First-principles data

HSE06 predicts that RhKSe<sub>2</sub> (P-3m1) has a V/N of 23 Å^3/atom.
HSE06 gives the (110) surface of NbTa<sub>2</sub>TiC<sub>4</sub> (P4/mmm) (8.8 Å slab) a computed bandgap of 0.0 eV.